At the transition-state theory on rev-vdW-DF2//r2SCAN+rVV10 level, the etch step (*Si)3SiF + H2O(g) → (*Si)2SiF(OH) + *SiH (H2O breaking the Si-Si back bond) on Si(111), with one H on each top Si atom (1.15 nm² cell) (remark: r2SCAN+rVV10 missed its lab check on barriers) shows a log10 r (r in s⁻¹ per free site) from the gas phase at 1 Torr, 25 °C of -21.0, a log10 r (r in s⁻¹ per free site) from the gas phase at 1 Torr, 250 °C of -11.1, a log10 r (r in s⁻¹ per free site) from the gas phase at 1 Torr, 600 °C of -5.6, a log10 k$_{ads}$→TS (s⁻¹) at 25 °C, adsorbed state as reactant of -14.7 and a log10 k$_{ads}$→TS (s⁻¹) at 250 °C, adsorbed state as reactant of -3.9.